{"compound": "Cd₂Mn₃O₈", "space_group": "C2/m", "system": "double counting: following, kelvin: 600", "method": "PBEsol+DMFT at 600 K, paramagnetic", "gap of the paramagnet by DMFT [eV]": 2.0, "paramagnet's largest lasting local moment along one axis by DMFT [μB]": 3.0, "largest instantaneous local moment along one axis by DMFT [μB]": 3.16}
{"compound": "BaCo₂F₆", "space_group": "Fm-3m", "method": "r2SCAN+U", "net moment [μB/atom]": 0.00}
{"compound": "MgFe₂O₃", "space_group": "C2", "method": "r2SCAN+U", "density [g/cm³]": 5.09, "energy above competing phases [meV/atom]": 19}
{"compound": "MnCrO₄", "space_group": "Cmmm", "method": "r2SCAN+U fit to orders", "Curie-Weiss temperature by the fit to orders [K]": 147}